According to r²SCAN with semicore states, a Zn atom (bonded to 5 O at 1.95 to 2.30 Å) in amorphous InGaZnO4 with a low mass density of 5.53 g cm⁻³ (melt-quench model no. 7, without defects) (remark: such values missed their lab check; a learned potential made the glass) has a QCC C_Q for Zn-67 of 25.5 MHz.